Computed values

hexagonal Zn<sub>3</sub>Ti [P6<sub>3</sub>/mmc, No. 194]; DFT (r2SCAN); formation energy -0.22 eV per atom